1. Al2GaPAs2 (space group Imm2), (010) surface, 11.9 Å film: MACE-MPA-0 (machine-learned potential) surface energy γ 0.6 J/m2
2. ordered Sr<sub>0.8</sub>Ca<sub>0.2</sub>O(0 0 1) surface (space group No. 87), 5.1 Å slab: HSE06 surface energy γ 0.5 J/m2
3. BaPtAl2 (space group R3m), (11-20) surface, 8.7 Å film: optB88-vdW (remark: doubtful: it includes the strain energy of another functional's geometry) surface energy γ 0.9 J/m2
4. Y<sub>2</sub>Au<sub>2</sub>Bi(1 0 1) surface (space group No. 127), 10.3 Å slab: HSE06 (remark: doubtful: it includes the strain energy of another functional's geometry) surface energy γ 1.0 J/m2
5. Nb<sub>2</sub>Au(1 0 0) surface (space group No. 129), 6.7 Å slab: PBEsol surface energy γ 2.4 J/m2
6. NiTaO4 (space group I41md), (100) surface, 9.8 Å film: PBEsol+U (remark: doubtful: it includes the strain energy of another functional's geometry) surface energy γ 0.9 J/m2
7. YRu<sub>2</sub>CP(1 0 0) surface (space group No. 63), 3.7 Å slab: HSE03 (remark: doubtful: it includes the strain energy of another functional's geometry) surface energy γ 1.9 J/m2
8. MgZrN<sub>2</sub>(1 0 1) surface (space group No. 141), 16.0 Å slab: TM (remark: doubtful: it includes the strain energy of another functional's geometry) surface energy γ 1.8 J/m2
9. PtAu(0 0 1) surface (space group No. 129), 8.1 Å slab: WC (remark: doubtful: it includes the strain energy of another functional's geometry) surface energy γ 1.6 J/m2
10. MgLu<sub>2</sub>TiO<sub>6</sub>(0 1 0) surface (space group No. 14), 8.3 Å slab: r2SCAN+rVV10 surface energy γ 1.7 J/m2
11. BaGeAs<sub>2</sub>(1 1 0) surface (space group No. 122), 13.2 Å slab: r2SCAN surface energy γ 0.4 J/m2
12. YbZnSn(11-20) surface (space group No. 186), 9.2 Å slab: PBEsol surface energy γ 1.1 J/m2